According to r2SCAN, Cd1 Mg1 O6 Sn2 (R3) ([0001] axis strained uniaxially by +4.5%) has a mean transverse strain of -0.846 %.